Simulation summary

ScIn2Se2S2 (space group C2/m) (no spin) was studied in r²SCAN+rVV10, where its density ρ equals 4.81 g/cm^3 and its energy of cohesion equals 4.14 eV per atom.